rhombohedral HgAl4As4Se [R3m, #160] was studied in PBEsol, where its m_h* (harmonic average over directions) equals 0.238 m₀. BaSrCd4O6 [C2/m] was studied in r2SCAN (remark: doubtful), where its m_h* (harmonic average over directions) equals 1.141 m₀. Within r2SCAN, orthorhombic cadmium aluminate [Imma, #74] is found to have a m_h* (harmonic average over directions) of 1.140 m₀, a G_H of 91.33 GPa, a VRH-averaged elastic modulus E of 237.5 GPa, a Poisson's ratio ν_H in the Hill approximation of 0.300 and a longitudinal wave speed c_L in a polycrystal of 7.858 km/s. rhombohedral PbZnTe2 [R3m, #160] was studied in SG4, where its m_h* (harmonic average over directions) equals 0.407 m₀. Within r2SCAN, CuPt-ordered GaP0.5As0.5 (at a pressure of 0.5 GPa) is found to have a m_h* (harmonic average over directions) of 0.177 m₀. Within rVV10, monoclinic C4H10Cl2N10Zn [C2/c, #15] (remark: doubtful) is found to have a m_h* (harmonic average over directions) of 6.747 m₀. Rn [P63/mmc] was studied in rVV10, where its m_h* (harmonic average over directions) equals 0.916 m₀, its G_H equals 3.28 GPa, its VRH-averaged elastic modulus E equals 8.48 GPa, its C11 equals 11.53 GPa and its C12 equals 5.30 GPa. orthorhombic RbLi2BrCl2 [Immm, #71] (uniaxial [010] strain of +1.6%) was studied in PBEsol (remark: doubtful), where its m_h* (harmonic average over directions) equals 1.395 m₀. Within r²SCAN+D3(BJ), triclinic C10H9BrN2O [P-1, #2] is found to have a m_h* (harmonic average over directions) of 3.436 m₀. Within r²SCAN+rVV10, monoclinic C2H12Ga2N2 [P2_1/c, #14] (at a pressure of 2 GPa) (remark: doubtful) is found to have a m_h* (harmonic average over directions) of 1.874 m₀. orthorhombic C5H12Cl2N2Pd [P2_12_12_1, #19] was studied in HSE06 (remark: doubtful), where its m_h* (harmonic average over directions) equals 4.140 m₀. Within EV93, tetragonal CdHgZn2S4 [I-42m, #121] is found to have a m_h* (harmonic average over directions) of 0.386 m₀. tetragonal ordered Si0.5Ge0.5S2 [I-4, #82] ((100)-plane biaxial strain: -3%, cell clamped out of plane) was studied in SCAN (remark: doubtful), where its m_h* (harmonic average over directions) equals 1.076 m₀. trigonal Mo2S2SeTe [P3m1, #156] ((0001)-plane biaxial strain: -3%, cell clamped out of plane) was studied in LDA, where its m_h* (harmonic average over directions) equals 1.443 m₀. Within r²SCAN+D3(BJ), cubic methane [I-43m, #217] (at a pressure of 1 GPa) (remark: doubtful: two programs disagree under rVV10) is found to have a m_h* (harmonic average over directions) of 1.645 m₀. Within PBEsol, monoclinic KLiCdSe2 [C2/m, #12] is found to have a m_h* (harmonic average over directions) of 0.555 m₀.